We ran PBE on the (010) surface of Tl3AsSe2S in Cm (9.6 Å film) and found that its calculated band gap is 1.35 eV.
When the (100) surface of NaFeAs in P4/nmm (7.7 Å film) is calculated with PET-OMat-S (machine-learned potential), the E_surf is 0.67 J m-2.
When a gallium atom occupying an aluminum lattice site (Ga_{Al}) (site 1 of 3) in rhombohedral Zn-Al compound ZnAl6 in R-3m (1/24 substitution) is calculated with LDA (remark: doubtful: it includes the strain energy of another functional's geometry), the ΔE_sub is 0.17 eV.
When a slab cut parallel to the (111) plane of Mn-Ni compound MnNi3 (~8 Å thick, outermost Ni replaced by Pt) is calculated with WC, the DOS within ~0.2 eV of E_F is 2.151 states/eV per atom.
We ran PBEsol on cubic Sc-In compound Sc3In in Pm-3m and found that its formation enthalpy is -0.32 eV atom⁻¹.
When tetragonal Ca4PSbO in I4mm is calculated with PBEsol, the formation enthalpy is -1.70 eV atom⁻¹.
When cubic La-Gd-Pt-Bi compound LaGd3Pt4Bi4 in P-43m is calculated with PBE, the theoretical density is 11.56 g/cm3, the mean nearest-neighbour (NN) spacing is 2.945 Å, the a-axis lattice constant is 6.839 Å, the mean interatomic distance between gadolinium and its 4 nearest neighbouring atoms is 2.945 Å and the mean interatomic distance between lanthanum and its 4 nearest neighbouring atoms is 3.012 Å.
When a sheet of SnO in Pmn21 (3 layers) is calculated with PET-MAD-S 1.6+D3(BJ) (machine-learned potential), the cleavage energy is 0.35 J m-2.
When monoclinic Ge4Bi3SbSe10 in Pm is calculated with TPSS (remark: doubtful: it includes the strain energy of another functional's geometry), the formation enthalpy is -0.28 eV atom⁻¹.
When orthorhombic Ga3AlAs3Sb in Pmm2 is calculated with PET-OMat-S (machine-learned potential), the K_0 is 56 GPa.
We ran PBEsol on a neutral vacant nitrogen site (Vac_{N}) in tetragonal Ga2NAs in P-4m2 (32-atom simulation cell, with respect to the elemental phases) and found that its E_form is 1.18 eV.
When the (10-10) surface of MnZnSe2 in P-3m1 (6.5 Å film) is calculated with PBEsol, the mean nearest-neighbour (NN) spacing is 2.600 Å, the separation of the film's two opposite outermost atomic planes is 5.401 Å and the min. internuclear distance is 2.585 Å.
We ran PBEsol on the (010) surface of PtPdGeSi in P21/m (3.6 Å film) and found that its DOS within ~0.2 eV of E_F is 0.674 states/eV per atom.
When a neutral vacant indium site (Vac_{In}) (4-fold site) in rhombohedral In2CS in R3m (supercell of 28 atoms) is calculated with LDA, the net spin magnetization integrated over the cell is 1.044 μB and the largest on-site spin moment is 0.712 μB.
We ran PBEsol on a (11-20)-oriented rhombohedral Li-Mg-Co-Au compound Li2Mg4CoAu surface in R-3m (9.0 Å thin film) and found that its E_surf is 1.01 J m-2.
We ran optB88-vdW on a slab cut parallel to the (0001) plane of Fe-Sn compound Fe3Sn (~8 Å thick, outermost Sn replaced by Ge) and found that its DOS within ~0.2 eV of E_F is 0.748 states/eV per atom, its spin polarization P close to the Fermi level is -25.52 % and its largest on-site spin moment is 2.527 μB.
When a nanosheet of rhombohedral InGaSSe in R3m (4 monolayers) is calculated with r2SCAN+D4 (remark: doubtful), the E_vac − E_VBM is 5.70 eV.
We ran PET-OMat-S (machine-learned potential) on the (10-10) surface of D019 MoCo3 in P63/mmc (4.4 Å film) and found that its E_surf is 2.74 J m-2.
We ran r2SCAN+rVV10 on a (110)-oriented rutile-type rhodium dioxide surface (12.7 Å thin film) (remark: doubtful: it includes the strain energy of another functional's geometry) and found that its E_surf is 1.74 J m-2.
We ran LDA on neutral interstitial carbon (C_{i}) in 6R-calcium disilicide (Ca-rich environment, 24 atoms per supercell) (remark: doubtful: it includes the strain energy of another functional's geometry) and found that its E_form is 2.32 eV.
We ran PBEsol on a neutral vacant silicon site (Vac_{Si}) (site 3 of 5) in monoclinic Si5C3 in Pm (supercell of 32 atoms) (remark: doubtful: a label or description may not fit the structure that was computed) and found that its avg. 1NN radial relaxation around the defect (+ outward, − inward) is 0.238 Å.
When a nanosheet of monoclinic HfTiS2Se2 in P2/m (3 monolayers) is calculated with rVV10, the cleavage energy is 0.42 J m-2.
We ran HSE06 on CdZnSn2O6 in R3 and found that its calculated band gap is 2.91 eV.
When a (010)-oriented orthorhombic Ta-Nb-W-Mo compound TaNbW2Mo2 surface in Amm2 (4.5 Å thin film) is calculated with PBEsol, the E_surf is 3.05 J m-2.
When neutral interstitial fluorine (F_{i}) in rhombohedral Li16Nb2N8O in R-3 (27-atom simulation cell, with respect to the elemental phases) is calculated with PBE, the E_form is -2.19 eV.
When the (100) surface of AgCuAs2Te2 in Pmn21 (8.7 Å film) is calculated with PBE, the mean nearest-neighbour (NN) spacing is 2.511 Å, the separation of the film's two opposite outermost atomic planes is 7.138 Å and the min. internuclear distance is 2.386 Å.
When the (101) face of tetragonal Th3Si2 (thorium silicide) in P4/mbm (3.6 Å thin film) is calculated with r2SCAN+SOC (remark: doubtful: it includes the strain energy of another functional's geometry), the E_surf is 1.64 J m-2.
We ran r2SCAN on trigonal Ta2VC3 (tantalum vanadium carbide) in P-3m1 and found that its DOS within ~0.4 eV of E_F is 0.398 states/eV per atom.
We ran PBEsol on a molybdenum atom occupying a tungsten lattice site (Mo_{W}) in delta-tungsten mononitride (25% Mo substitution) and found that its a-axis lattice constant is 2.844 Å, its c lattice constant is 2.864 Å, its mean dopant-site bond length (CN = 6) is 2.189 Å and its per-atom volume change ΔV/V_0 is -0.411 %.
We ran MACE-MPA-0 (machine-learned potential) on a (101)-oriented θ-Al2Cu surface (9.4 Å thin film) and found that its E_surf is 1.04 J m-2.
We ran PET-OMAD-S (machine-learned potential) on InBNSb in P3m1 and found that its formation enthalpy is 0.10 eV atom⁻¹.
When a zinc atom occupying a lithium lattice site (Zn_{Li}) in tetragonal Li2PbTa2O7 (lithium lead tantalum oxide) in I4/mmm (1/4 substitution) is calculated with PBEsol, the a-axis lattice constant is 3.982 Å, the c lattice constant is 18.02 Å, the mean dopant-site bond length (CN = 4) is 2.007 Å and the per-atom volume change ΔV/V_0 is 0.620 %.